According to DFT (r2SCAN), non-polar orthorhombic (Pbcn) HfO2 (clamped to the polar phase's (011) plane at +3% biaxial strain, in its own lowest orientation) (remark: not checked against measurements) has a theoretical bandgap of 5.1 eV. According to r²SCAN+rVV10, a free-standing Hf$_{0.5}$Zr$_{0.5}$O$_2$ slab (parent phase: monoclinic P21/c, orientation: (011), cation layers: 12) (Hf and Zr in alternate planes, bare) (remark: not checked against measurements) has an in-plane surface stress τ in the direction of the 5.11 Å cell vector (positive in tension) of -1.51 N/m, a surface stress τ transverse to the 5.11 Å unit-cell edge (τ > 0 tensile) of 2.10 N/m and a magnitude of the shear component of the surface stress along the 5.11 Å axis of 0.24 N/m. At the harmonic transition-state theory on RPBE//rev-vdW-DF2 level, the reaction Ti(NH3)* → Ti* + NH3* on N/Ti-terminated TiN(100) shows a log10 k$_f$(200 °C) in s⁻¹ of 5.2, a log10 k$_f$(300 °C) in s⁻¹ of 6.5, a log10 k$_f$(400 °C) in s⁻¹ of 7.4 and a common logarithm of the rate constant of the back reaction in s⁻¹ per site, at 300 °C and unit coverages of 10.9. At the PBEsol at r²SCAN's lattice level, the hafnium–hydrogen complex (Hf$_{\mathrm{Si}}$–H$_{\mathrm{i}}$) in quartz (silica) in P3$_2$21 (charge +1, C1 symmetry) (remark: further local modes may be missing) shows a H-O bond distance at the defect site of 1.027 Å and a H...O separation between the hydrogen of the defect and the closest acceptor it points towards of 1.715 Å. At the hybrid DFT (HSE06) level, the aluminum–vacancy complex (Al$_{\mathrm{Si}}$–V$_{\mathrm{O}}$) in sinoite (disilicon dinitride oxide) (charge 0, spin 1/2, about C1 symmetry, nucleus: N with 2 Si at 1.69 to 1.70 Å and 1 Al at 1.80 Å, 3.88 Å from the atom with the most spin) (remark: this charge is never the stable one) shows an a$_{iso}$(¹⁴N) of 9.08 MHz, a ¹⁴N dipolar HFCC A$_{dip}$ (A∥ = A$_{iso}$ + 2A_dip) of 1.43 MHz, an e²Qq/h (¹⁴N) of -1.78 MHz, a η$_{EFG}$ of 0.54, a ∫(ρ↑ − ρ↓) dV over the atom's Voronoi cell of 0.028 electrons and an integrated s spin density inside the atomic PAW sphere of 0.003 electrons. At the DFT (r2SCAN) level, a Zn atom (with a share of the trapped electrons; neighbours O at 2.00, 2.01 and 2.04 Å; nearest metal Ga at 2.36 Å; 4.55 Å from the defect) at interstitial H (charge -1; as a hydroxyl; nearest metals Ga at 2.3 Å, Ga at 2.5 Å, Ga at 2.6 Å, Zn at 3.1 Å and Zn at 3.1 Å) in amorphous Ga-Zn mixed oxide with a molar Ga-to-Zn ratio of 1:2 (remark: not checked against measurements; a learned potential made the glass; metals trap two of the electrons, and in HSE06 such forms are almost never as stable as charge +1; without the cell's charged background, about 0.2 eV higher per unit of positive charge; with the core hole its sign may differ) shows a Zn 1s binding energy shift without final-state effects, relative to the Zn average in the defect-free film of 0.22 eV and a defect-induced initial-state shift in the Zn 1s binding energy of the same atom of -0.17 eV. According to DFT (r2SCAN), an O atom (bonded to 1 In and 2 Ga; 2.93 Å from the defect) at an O vacancy holding two H (charge +2; as one H on metal and a hydroxyl; the missing O was bonded to 3 In; nearest metals In at 2.0 Å, In at 2.1 Å, In at 2.3 Å, Zn at 3.1 Å and In at 3.2 Å) in glassy InGaZnO$_4$ (remark: such values missed their lab check; a learned potential made the glass) has a nuclear quadrupole coupling constant C_Q of ¹⁷O of 5.76 MHz and a quadrupolar asymmetry of 0.07. At the CCSD(T)//ωB97X-D3(BJ) level, the gas-phase dissociative electron attachment e⁻ + styrene → C8H7⁻ (SMILES [CH]=Cc1ccccc1) + H (remark: not checked against measurements) shows a minimum energy thermochemically required for the reaction at 0 K of 3.48 eV. According to RPBE//rev-vdW-DF2, the surface step AlCl3* + RhCl3* → AlCl4* + RhCl2* on the Al/Rh-terminated (110) face of RhAl (remark: this method puts whole depositions too far uphill) has a reaction energy at infinite separation of the adsorbed species of -0.68 eV. At the r²SCAN-D4//ωB97X-D3(BJ) level, the gas-phase silylation reaction ZnCl$_2$ + SiH$_4$ → Zn(SiH$_3$)Cl + HCl (remark: not checked against measurements) shows a ΔH‡(298 K) relative to separated reactants on the singlet surface of 125.8 kJ mol⁻¹. According to harmonic transition-state theory on RPBE//rev-vdW-DF2, the CH$_3$CH$_2$OH + F → CH$_3$CH$_2$O + HF reaction with all species adsorbed on Rh(111) has a common logarithm of the rate constant of the back reaction in s⁻¹ per site, at 300 °C and unit coverages of 10.1. At the ωB97M-V/C-PCM//B3LYP-D4 level, the aqueous cleavage of the In-O bond of [In(OH)3-OSi(OH)3]⁻ (a cluster model of a silicate of In) by F⁻ (3 further explicit waters, etchant at 1 mol/L, a path on which the metal first binds the new group) (remark: this method missed its lab check; the change with temperature is unreliable; continuum solvation is poor at so high a charge; the metal has fewer neighbors than in many solids, so may react far more easily than its film; the metal may hold too few waters; ωB97M-V's barriers on metals are below measured ones; forms with a further bridge, which can be much lower, were left out) shows a base-10 logarithm of the per-bond Eyring rate in s⁻¹ at 80 °C and an etchant concentration of 1 mol L⁻¹ of 7.4. At the r²SCAN+rVV10 level, a free-standing (-201) film of 6 cation layers cut from β (C2/m) Ga2O3 (indexed on a 12.2 × 3.0 × 5.8 Å cell, 2×1 cell, with 2 H2O taken up on each face per 45 Å² cell) (remark: the same calculation in HSE06 missed its lab check; sensitive to the arrangement of H; the k-mesh can miss a band edge) shows an E$_{vac}$ − E$_{VBM}$(bulk) averaged over both surfaces of 8.00 eV. According to transition-state theory on optB88-vdW//r²SCAN+rVV10, the reaction Hf(NMe2)4 → Hf(NMe2)3* + NMe2* (Hf(NMe2)4 = tetrakis(dimethylamido)hafnium) at a full inhibitor layer of butanethiol (bound by BuSH → C4H9S* + ½ H2; 5.7 per nm²) on clean (0001) facet of Ru (1.57 nm² cell, gas at 10 Pa) (remark: not checked against measurements; a surface atom is drawn up, over an unknown barrier; from a constrained structure, not a true saddle; the final products' energy is unknown; with estimated vibrations) has a log10 of the net rate per site in s⁻¹ at 150 °C, ignoring competing reactions of -80.9, a log10 of the net rate per site in s⁻¹ at 250 °C, ignoring competing reactions of -66.7 and a log10 of the net rate per site in s⁻¹ at 350 °C, ignoring competing reactions of -57.1. According to HSE06 + transition-state theory with r²SCAN prefactors, oxygen vacancy (V_O) in amorphous indium gallium oxide with In:Ga = 2:1 (180-atom sample no. 4) (remark: a learned potential made the glass; not checked against measurements) has an effective activation energy of defect diffusion, charge state +2, 100 to 400 °C of 1.48 eV and a log10 of the frequency factor D$_0$ for diffusion in cm²/s, charge +2, 100–400 °C of -1.1. According to DFT (r2SCAN), Cr on Zr's site in monoclinic ZrO2 in P21/c (net spin 3 μB at charge -1 and 4 μB at charge -2) (remark: one vibration describes it poorly; from an extrapolated curve; such values missed their lab check) has a S (q = -2, from the q = -1 geometry) of 32. At the rev-vdW-DF2 level, Sb in place of one Al atom 5.8 Å below the Al-terminated RuAl(100) surface shows a Sb height above the topmost atoms of the clean surface of -5.76 Å, an off-center displacement of Sb of 0.04 Å, a Sb–Ru nearest-neighbour distance of 2.62 Å, a Sb–Al nearest-neighbour distance of 3.02 Å, a Bader charge on Sb of 0.49 e and a Δr$_{max}$ (host atoms) of 0.10 Å. At the ωB97M-V/SMD//B3LYP-D4 level, hydrolytic cleavage of the aluminum–arsenic bond of the AlAs model compound AlCl2(H2O)-AsH2 by H3O⁺ in aqueous acid (reactants plus 3 explicit H2O, etchant conc. 1 M, hydrolysis route) (remark: this method missed its lab check; includes the metal's uptake of water; the metal may hold too few waters) shows a ΔE$_{elec}$ of the reactant complex vs. separated reactants of -51.0 kJ mol⁻¹, an electronic energy of the first transition state relative to the separated reactants (H transfer) of -12.4 kJ/mol, an electronic energy of the intermediate relative to the separated reactants (with the bond whole and no new group other than water on the metal) of -131.4 kJ/mol, an electronic energy change from the isolated reactants to transition state 2 (Al-As bond dissociation) of -126.3 kJ mol⁻¹ and an electronic energy of the product complex relative to the isolated reactants of -139.3 kJ mol⁻¹. According to DD-r²SCAN, the silicon vacancy in 3C-silicon carbide (net spin 0 μB at charge 0 and 1 μB at charge -1, in a metastable form at charge -1) (remark: the spin is unsure; may be a broken-symmetry spin state; such barriers missed their lab check, and real ones can be far lower) has a ΔE$_b$ for electron capture, q = 0 (classical, from potential energy curves along the configuration coordinate) of 0.27 eV, a Marcus activation energy for electron capture by the defect in charge state 0 of 0.27 eV and a Marcus barrier for valence-band hole capture by the -1 charge state of 2.28 eV. At the ωB97M-V/C-PCM//B3LYP-D4 level, the aqueous reaction Cl2 + GeH2(GeH3)2 → GeH2Cl(GeH3) + GeH3Cl (undissociated molecules at 1 mol/L in pure water, no explicit solvent) (remark: checked against only a few measurements) shows a free-energy change ΔG from reactants to products at 25 °C of -291.6 kJ mol⁻¹. At the HSE06-D3(BJ)//r²SCAN+rVV10 level, the reaction Ru(CO)3(tmm·H)* + H2 → RuH(CO)3* + tmm·H2 on β-Si3N4(0001) with 6.0 OH and 6.0 NH per nm², carrying the product of O-H* + Ru(tmm)(CO)3 → O-Ru(CO)3(tmm·H)* (1.50 nm² cell) (remark: not checked against measurements; the slab has a lower form) shows an activation barrier relative to the adsorbed state of 1.22 eV, a transition-state energy referenced to the reactants at infinite separation of 1.13 eV, a reaction energy to the adsorbed products, relative to the separated reactants of -0.86 eV, a reaction energy to the fully separated products, referenced to the separated reactants of 0.31 eV and a by-product desorption energy of 1.17 eV. At the transition-state theory on rev-vdW-DF2//r²SCAN+rVV10 level, the reaction SiMe2(C2H4CF3)(NMe2) → SiMe2(C2H4CF3)* + NMe2* (SiMe2(C2H4CF3)(NMe2) = (dimethylamino)dimethyl(3,3,3-trifluoropropyl)silane) on bare Cu(111) (0.88 nm² cell, gas at 10 Pa) (remark: this method missed its lab check on sticking probabilities; crowded by its periodic images; the product can fall back, so it assumes a further step that takes 1 s; with estimated vibrations) shows a log10 of the net rate per site in s⁻¹ at 150 °C, ignoring competing reactions of -13.8, a log10 of the net rate per site in s⁻¹ at 250 °C, ignoring competing reactions of -13.3, a log10 of the net rate per site in s⁻¹ at 350 °C, ignoring competing reactions of -13.6 and a log10 of the net rate per site in s⁻¹ at 450 °C, ignoring competing reactions of -13.8. At the rev-vdW-DF2 level, CH$_3$NCH(a) → CH$_2$NCH(a) + H(a) on the Al-terminated (001) face of θ-CuAl$_2$ (remark: not checked against measurements) shows a reaction energy at infinite separation of the adsorbed species of 0.41 eV. According to transition-state theory on r²SCAN+rVV10, the reaction O-[C3H7Cl2Si]* + MoO2Cl2 → O-MoOCl2(O[C3H7Cl2Si])* at a full inhibitor layer of trichloro(propyl)silane (bound by Si(nPr)Cl3 + H* → SiC3H7Cl2* + HCl; 2.7 per nm²) on amorphous Al$_2$O$_3$ surface with an OH density of 7.2 nm⁻² (1.11 nm² cell, gas at 10 Pa) (remark: not checked against measurements; an unconfirmed saddle; one patch of a glass that a learned potential made; the product can fall back, so it assumes a further step that takes 1 s; the slab has a lower form; with estimated vibrations) has a log10 of the net rate per site in s⁻¹ at 250 °C, ignoring competing reactions of -5.2, a log10 of the net rate per site in s⁻¹ at 400 °C, ignoring competing reactions of -7.1 and a log10 of the net rate per site in s⁻¹ at 550 °C, ignoring competing reactions of -8.4. According to optB88-vdW//rev-vdW-DF2, SiH$_3$Cl adsorbed on the SiCl-precovered Si-terminated CoSi$_2$(111) surface (5.4 SiCl/nm²) (1.12 nm² cell) (remark: the same calculation in rev-vdW-DF2 missed its lab check on clean surfaces) has a chemisorption or physisorption energy (negative if bound) of -0.55 eV and a change in E$_{ads}$ with respect to the pristine surface (positive = less strongly bound) of -0.18 eV. At the transition-state theory on rev-vdW-DF2//r²SCAN+rVV10 level, the reaction N2H4 → NHNH2* + H* (dissociative adsorption) on unpassivated W(110) surface (1.13 nm² cell) (remark: r2SCAN+rVV10 missed its lab check on barriers) shows a log10 of the surface reaction rate constant in s⁻¹, starting from the adsorbed state, at 100 °C of 6.8, a log10 of the surface reaction rate constant in s⁻¹, starting from the adsorbed state, at 200 °C of 8.1, a log10 of the surface reaction rate constant in s⁻¹, starting from the adsorbed state, at 300 °C of 8.9 and a log10 of the surface reaction rate constant in s⁻¹, starting from the adsorbed state, at 400 °C of 9.5. According to hybrid DFT (HSE06), Mo-doped polar orthorhombic (Pca2_1) ZrO$_2$ with Mo on 12.5% of the cation sites and compensating vacancies on 6.25% of the cation sites (stress-free, one quasi-random Zr26Mo4O64 cell, single domain, axis 1 the long one and 3 along the polarization as counted from fluorite) (remark: not checked against measurements; the polar phase is strongly distorted) has an e31 piezoelectric coefficient of -1.41 C m⁻², an e32 piezoelectric coefficient of -1.62 C m⁻², an e15 piezoelectric coefficient of -0.28 C m⁻² and an e24 piezoelectric coefficient of 0.61 C m⁻². According to ωB97M-V//ωB97X-D3(BJ), bond cleavage in isolated Se(NCO)$_2$⁻ giving Se(NCO) + NCO⁻ (remark: not checked against measurements) has a dissociation energy at 0 K of 1.18 eV. At the transition-state theory on HSE06//r²SCAN+rVV10 with r²SCAN+rVV10's prefactor level, a single Cu adatom on one-layer MoS$_2$ (remark: the same calculation in r2SCAN+rVV10 missed its lab check on barriers) shows an adatom hop rate per path along the easy diffusion direction at 25 °C of 4.6e+08 s⁻¹, an adatom hop rate per path along the easy diffusion direction at 100 °C of 2.9e+09 s⁻¹, an adatom hop rate per path along the easy diffusion direction at 250 °C of 2.4e+10 s⁻¹ and an adatom hop rate per path along the easy diffusion direction at 400 °C of 7.6e+10 s⁻¹. At the r²SCAN+rVV10 level, the band of the rock of CH3 bonded to C (mixed with the C-C stretch of CH3 bonded to C; N-C stretch of CH2 bonded to C and N; the 2nd highest in wavenumber of 3 such; 3 modes per cell) at the reacting site after the step N-H* + Hf(NEtMe)4 → N-Hf(NEtMe)3* + HNEtMe on AlN(10$\bar{1}$0) slab with a single H adsorbed on every top-layer N and a single NH$_2$ on every top-layer Al (0.9 nm² cell) (remark: not checked against measurements; noisy force constants; the product may have lower forms) shows an absolute IR intensity A per cell (E-field perpendicular to the surface) of 2.5 km/mol. According to binary-encounter-Bethe (BEB) theory on Hartree-Fock orbitals with an ωB97M-V threshold, gaseous InMe2(SiCl3) (name: dimethyl(trichlorosilyl)indium) (remark: not checked against measurements) has an electron-impact ionization rate constant (Maxwellian EEDF, T$_e$ = 2 eV) of 4.9e-16 m³/s, an electron-impact ionization rate constant (Maxwellian EEDF, T$_e$ = 3 eV) of 4.1e-15 m³/s, an electron-impact ionization rate constant (Maxwellian EEDF, T$_e$ = 5 eV) of 2.8e-14 m³/s and an electron-impact ionization rate constant (Maxwellian EEDF, T$_e$ = 10 eV) of 1.5e-13 m³/s. According to harmonic transition-state theory on r²SCAN+rVV10//rev-vdW-DF2, the elementary step *CH$_3$OH → *CH$_3$O + *H on the Ni/Si-terminated (010) facet of NiSi in the cell setting with b < a < c (remark: the same calculation in rev-vdW-DF2 missed its lab check on barriers) has a log10 k$_f$(200 °C) in s⁻¹ of 12.8, a log10 k$_f$(300 °C) in s⁻¹ of 12.8, a log10 k$_f$(400 °C) in s⁻¹ of 12.8, a common logarithm of the rate constant of the back reaction in s⁻¹ per site, at 300 °C and unit coverages of 2.5 and a reactive sticking coefficient at 300 °C (log10) of 0.0.